First-principles data

r2SCAN predicts that monoclinic PtSn3S6Se2 [C2, #5] (remark: doubtful) has an electron band mass of 0.44 m_e.
PBEsol+SOC gives trigonal Co2Pt [P-3m1, #164] (+1% (0001) biaxial strain) a net spin moment of 1.22 Bohr magnetons per atom.
PET-MAD-S 1.6 (machine-learned potential) predicts that tetragonal BeAg2SnSe4 [I-42m, #121] (+2% (001) biaxial strain) has an energy difference ΔE with respect to the unstrained lattice of 3.934 meV/atom and an average in-plane stress (σxx + σyy)/2 (tensile > 0) of 1.234 GPa.
PBEsol predicts that RuGe [P6/mmm] (on the lattice of FeGe) has a DOS near EF (about ±0.2 eV) of 1.204 states/eV per atom, a c11 of 509.7 GPa, a c12 of 547.1 GPa, a c13 of 260.2 GPa, a c33 of 468.6 GPa and a c44 of 94.05 GPa.
r2SCAN predicts that tetragonal W3Mo3Pt2 [P-4m2, #115] has a lattice parameter a of 3.969 Å, a c-axis lattice parameter of 7.891 Å, a density ρ of 16.42 g/cc, a mean nearest-neighbour distance of 2.797 Å, a shortest Mo–neighbor distance in the first coordination shell of 2.796 Å and a maximum distance from Mo to its first-shell neighbors of 2.806 Å.
PBEsol+DMFT predicts that tetragonal Cr3Pt4Cu [P4/mmm, #123] (remark: not the ground state) has a largest long-lived d-shell local moment in the paramagnetic state of 1.843 μB, a largest equal-time local magnetic moment of any d shell of 2.713 μB and a mass enhancement m*/m of 2.640.
PBEsol gives cubic MoPt3 [Pm-3m, #221] a cell volume per atom of 15.1 Å³/atom.
r2SCAN predicts that rhombohedral Cd3Be2Se4Te [R3m, #160] has a cell volume per atom of 25.2 Å³/atom.
PBEsol+DMFT predicts that trigonal Pb3FeNb2O9 [P-3m1, #164] has a largest long-lived d-shell local moment in the paramagnetic state of 3.797 μB and a largest equal-time local magnetic moment of any d shell of 3.834 μB.
M06-SX gives MnPdSeS3 [Cm] (+1.6% uniaxial strain along [010]) a net spin moment of 0.50 Bohr magnetons per atom.
WC gives TiNb6Ga [Amm2] (remark: doubtful: it includes the strain energy of another functional's geometry) a formation enthalpy of -0.09 eV/atom.
PBEsol predicts that Cd2HgS3 [Cc] has a cell volume per atom of 25.0 Å³/atom.
r²SCAN+D3(BJ) predicts that orthorhombic HIrS2 [Pmn21, #31] has a density ρ of 6.794 g/cc, a mean nearest-neighbour distance of 1.853 Å, a lattice parameter a of 3.590 Å, a lattice parameter b of 7.599 Å, a c-axis lattice parameter of 4.612 Å and a mean bond length between the Ir site and its 6 nearest neighbours of 2.377 Å.
HSE06 gives rhombohedral GeSi6C3 [R3m, #160] (remark: doubtful: it includes the strain energy of another functional's geometry) a formation enthalpy of 0.27 eV/atom.
HSE06 gives CoNi3Sn2 [P-3m1] a DOS near EF (about ±0.2 eV) of 0.442 states/eV per atom.
PBEsol predicts that tetragonal Pt3Ni5 [I-4m2, #119] has a cell volume per atom of 12.3 Å³/atom.
PBEsol predicts that orthorhombic CrCu5 [Cmmm, #65] (using the CrNi5 cell parameters) has a net spin moment of 0.56 Bohr magnetons per atom.
rev-vdW-DF2 gives alpha-O [C2/m] (+2% uniaxial strain along [010]) a maximum atom-resolved spin moment of 0.808 μB.
PBEsol gives tetragonal Nb2PtNiCu2Al2 [P-4m2, #115] a c33 of 217.7 GPa, a c44 of 75.18 GPa, a VRH Poisson's ratio of 0.392, a polycrystalline longitudinal elastic wave velocity vl of 5.209 km s⁻¹, a vt (polycrystal) of 2.200 km s⁻¹ and a θD from elastic constants of 306.6 K.
HSE06 gives triclinic Nb3VO10 [P1, #1] (+0.8% (001) biaxial strain) a calculated band gap Eg of 3.42 eV.
MACE-MPA-0 (machine-learned potential) gives tetragonal HgVC4N4S4 [I-4, #82] (remark: doubtful: it relaxed to a cell whose proportions differ from the given one's by over 8%; without LO-TO splitting) a highest Γ-point phonon frequency of 2031 cm⁻¹.
PBEsol predicts that tetragonal ZrNbSi2Bi2 [P4mm, #99] (remark: doubtful) has a DOS near EF (about ±0.2 eV) of 0.296 states/eV per atom.
SOGGA predicts that trigonal FeNiSe [P-3m1, #164] (remark: doubtful: it includes the strain energy of another functional's geometry) has a formation enthalpy of -0.10 eV/atom.
rSCAN predicts that trigonal In2Al4As5Sb [P3m1, #156] (+1% (0001) biaxial strain) has a calculated min. direct gap of 0.802 eV.